First-principles data

monoclinic Li4PbMnO6 (C2, no. 5) by r²SCAN+U => principal component of the electric field gradient at the lead site 11.8 ×10²¹ V/m², asymmetry parameter η of the Pb EFG tensor 0.04, principal component of the electric field gradient at the manganese site -0.52 ×10²¹ V/m², asymmetry parameter η of the Mn EFG tensor 0.47, absolute value of the nuclear quadrupole coupling constant of manganese 4.12 MHz, Mn NQR frequency ν_NQR (highest line) 1.19 MHz
tetragonal TiFe5Al4 (P4/mmm, no. 123) by r2SCAN meta-GGA => principal component of the electric field gradient at the titanium site -0.11 ×10²¹ V/m², asymmetry parameter η of the Ti EFG tensor 0.75, absolute value of the nuclear quadrupole coupling constant of titanium 0.667 MHz, Ti NQR frequency ν_NQR (highest line) 0.134 MHz
orthorhombic Ti3CrRh2 (Cmmm, no. 65) by r2SCAN meta-GGA => principal component of the electric field gradient at the chromium site -4.28 ×10²¹ V/m², asymmetry parameter η of the Cr EFG tensor 0.05, absolute value of the nuclear quadrupole coupling constant of chromium 15.5 MHz, Cr NQR frequency ν_NQR (highest line) 7.77 MHz, principal component of the electric field gradient at the rhodium site 4.38 ×10²¹ V/m², asymmetry parameter η of the Rh EFG tensor 0.07
orthorhombic Cd(SH)Cl (Pmn21, no. 31) by r2SCAN meta-GGA => principal component of the electric field gradient at the sulfur site 12.0 ×10²¹ V/m², asymmetry parameter η of the S EFG tensor 0.30, absolute value of the nuclear quadrupole coupling constant of sulfur 20.1 MHz, S NQR frequency ν_NQR (highest line) 10.2 MHz, principal component of the electric field gradient at the chlorine site -8.13 ×10²¹ V/m², asymmetry parameter η of the Cl EFG tensor 0.42
orthorhombic EuTa6O16 (Amm2, no. 38) by r2SCAN meta-GGA => principal component of the electric field gradient at the europium site 16.0 ×10²¹ V/m², asymmetry parameter η of the Eu EFG tensor 0.27, absolute value of the nuclear quadrupole coupling constant of europium 349 MHz, Eu NQR frequency ν_NQR (highest line) 103 MHz
Ta4Mo (I4/mmm) by r2SCAN meta-GGA => principal component of the electric field gradient at the molybdenum site -1.48 ×10²¹ V/m², asymmetry parameter η of the Mo EFG tensor 0.00, absolute value of the nuclear quadrupole coupling constant of molybdenum 0.787 MHz, Mo NQR frequency ν_NQR (highest line) 0.236 MHz
triclinic C12H9NO4S2 (P-1, no. 2) by r²SCAN+rVV10 => principal component of the electric field gradient at the nitrogen site -10.5 ×10²¹ V/m², asymmetry parameter η of the N EFG tensor 0.30, absolute value of the nuclear quadrupole coupling constant of nitrogen 5.18 MHz, N NQR frequency ν_NQR (highest line) 4.28 MHz
orthorhombic YNi2Ge (Pnma, no. 62) by r2SCAN meta-GGA => principal component of the electric field gradient at the yttrium site 5.52 ×10²¹ V/m², asymmetry parameter η of the Y EFG tensor 0.56, principal component of the electric field gradient at the nickel site -1.94 ×10²¹ V/m², asymmetry parameter η of the Ni EFG tensor 0.32, absolute value of the nuclear quadrupole coupling constant of nickel 7.59 MHz, Ni NQR frequency ν_NQR (highest line) 3.86 MHz
rhombohedral CoMn4O8 (R-3m, no. 166) by r²SCAN+U => principal component of the electric field gradient at the cobalt site 11.5 ×10²¹ V/m², asymmetry parameter η of the Co EFG tensor 0.00, absolute value of the nuclear quadrupole coupling constant of cobalt 117 MHz, Co NQR frequency ν_NQR (highest line) 25.0 MHz
hexagonal Zr4C2BiAs (P-6m2, no. 187) by r2SCAN meta-GGA => principal component of the electric field gradient at the carbon site 0.16 ×10²¹ V/m², asymmetry parameter η of the C EFG tensor 0.00, principal component of the electric field gradient at the bismuth site -61.1 ×10²¹ V/m², asymmetry parameter η of the Bi EFG tensor 0.00, absolute value of the nuclear quadrupole coupling constant of bismuth 623 MHz, Bi NQR frequency ν_NQR (highest line) 104 MHz
Ca4PdN2 (Cmcm) by r2SCAN meta-GGA => principal component of the electric field gradient at the nitrogen site 1.53 ×10²¹ V/m², asymmetry parameter η of the N EFG tensor 0.26, absolute value of the nuclear quadrupole coupling constant of nitrogen 0.756 MHz, N NQR frequency ν_NQR (highest line) 0.617 MHz
monoclinic FrPdPo (C2/m, no. 12) by r²SCAN+rVV10 => principal component of the electric field gradient at the francium site -16.6 ×10²¹ V/m², asymmetry parameter η of the Fr EFG tensor 0.25, principal component of the electric field gradient at the palladium site 4.25 ×10²¹ V/m², asymmetry parameter η of the Pd EFG tensor 0.83, absolute value of the nuclear quadrupole coupling constant of palladium 67.9 MHz, Pd NQR frequency ν_NQR (highest line) 18.5 MHz
tetragonal NbCuGeSi (P4/nmm, no. 129) by r2SCAN meta-GGA => principal component of the electric field gradient at the silicon site 3.48 ×10²¹ V/m², asymmetry parameter η of the Si EFG tensor 0.00
trigonal TlNpTiCl6 (P-31c, no. 163) by r²SCAN+U => principal component of the electric field gradient at the chlorine site -4.98 ×10²¹ V/m², asymmetry parameter η of the Cl EFG tensor 0.42, absolute value of the nuclear quadrupole coupling constant of chlorine 9.85 MHz, Cl NQR frequency ν_NQR (highest line) 5.06 MHz
tetragonal K4AgF5 (I4/m, no. 87) by r2SCAN meta-GGA => principal component of the electric field gradient at the potassium site 1.03 ×10²¹ V/m², asymmetry parameter η of the K EFG tensor 0.81, absolute value of the nuclear quadrupole coupling constant of potassium 1.51 MHz, K NQR frequency ν_NQR (highest line) 0.833 MHz, principal component of the electric field gradient at the silver site 3.84 ×10²¹ V/m², asymmetry parameter η of the Ag EFG tensor 0.00
rhombohedral Y3Ir8In (R3m, no. 160) by r2SCAN meta-GGA => principal component of the electric field gradient at the indium site -0.95 ×10²¹ V/m², asymmetry parameter η of the In EFG tensor 0.00, absolute value of the nuclear quadrupole coupling constant of indium 17.8 MHz, In NQR frequency ν_NQR (highest line) 2.97 MHz
TiTa6C3S6 (C2/m) by r2SCAN meta-GGA => principal component of the electric field gradient at the titanium site 1.43 ×10²¹ V/m², asymmetry parameter η of the Ti EFG tensor 0.13, absolute value of the nuclear quadrupole coupling constant of titanium 8.54 MHz, Ti NQR frequency ν_NQR (highest line) 1.83 MHz
rhombohedral Sc4CuAu2Zn (R-3m, no. 166) by r2SCAN meta-GGA => principal component of the electric field gradient at the copper site 0.30 ×10²¹ V/m², asymmetry parameter η of the Cu EFG tensor 0.00, absolute value of the nuclear quadrupole coupling constant of copper 1.60 MHz, Cu NQR frequency ν_NQR (highest line) 0.799 MHz, principal component of the electric field gradient at the zinc site -0.51 ×10²¹ V/m², asymmetry parameter η of the Zn EFG tensor 0.00
trigonal SrYNi2As2 (P-3m1, no. 164) by r2SCAN meta-GGA => principal component of the electric field gradient at the nickel site 2.55 ×10²¹ V/m², asymmetry parameter η of the Ni EFG tensor 0.00, absolute value of the nuclear quadrupole coupling constant of nickel 9.97 MHz, Ni NQR frequency ν_NQR (highest line) 4.99 MHz, principal component of the electric field gradient at the arsenic site -2.33 ×10²¹ V/m², asymmetry parameter η of the As EFG tensor 0.00
Ca2Rh5GaP2 (P4/mbm) by r2SCAN meta-GGA => principal component of the electric field gradient at the calcium site -2.07 ×10²¹ V/m², asymmetry parameter η of the Ca EFG tensor 0.78, absolute value of the nuclear quadrupole coupling constant of calcium 2.04 MHz, Ca NQR frequency ν_NQR (highest line) 0.408 MHz, principal component of the electric field gradient at the gallium site 2.53 ×10²¹ V/m², asymmetry parameter η of the Ga EFG tensor 0.00
cubic NaBaTiNbO6 (F-43m, no. 216) by r2SCAN meta-GGA => principal component of the electric field gradient at the sodium site 0.00 ×10²¹ V/m², principal component of the electric field gradient at the barium site 0.00 ×10²¹ V/m², principal component of the electric field gradient at the titanium site 0.00 ×10²¹ V/m², principal component of the electric field gradient at the niobium site 0.00 ×10²¹ V/m², principal component of the electric field gradient at the oxygen site 1.90 ×10²¹ V/m², asymmetry parameter η of the O EFG tensor 0.37
Tl2CeI4Br2 (C2/m) by r²SCAN+rVV10 => principal component of the electric field gradient at the thallium site -4.76 ×10²¹ V/m², asymmetry parameter η of the Tl EFG tensor 0.10, principal component of the electric field gradient at the cerium site -7.16 ×10²¹ V/m², asymmetry parameter η of the Ce EFG tensor 0.51, principal component of the electric field gradient at the iodine site -7.70 ×10²¹ V/m², asymmetry parameter η of the I EFG tensor 0.23
orthorhombic AgBiSCl2 (Cmcm, no. 63) by r2SCAN meta-GGA => principal component of the electric field gradient at the sulfur site -7.20 ×10²¹ V/m², asymmetry parameter η of the S EFG tensor 0.33, absolute value of the nuclear quadrupole coupling constant of sulfur 12.1 MHz, S NQR frequency ν_NQR (highest line) 6.15 MHz, principal component of the electric field gradient at the chlorine site 5.75 ×10²¹ V/m², asymmetry parameter η of the Cl EFG tensor 0.32
monoclinic Tl2MnCl4 (P21/m, no. 11) by r²SCAN+U+rVV10 => principal component of the electric field gradient at the manganese site -1.21 ×10²¹ V/m², asymmetry parameter η of the Mn EFG tensor 0.44, absolute value of the nuclear quadrupole coupling constant of manganese 9.65 MHz, Mn NQR frequency ν_NQR (highest line) 2.80 MHz